DFT results

1. HfSn$_{2}$SiO$_{8}$ [P$\bar{1}$]: PBEsol (remark: doubtful: it includes the strain energy of another functional's geometry) alloy formation enthalpy from the R$\bar{3}$ parent compounds Sn$_{3}$SiO$_{8}$ and Hf$_{3}$SiO$_{8}$ -3.021 meV atom⁻¹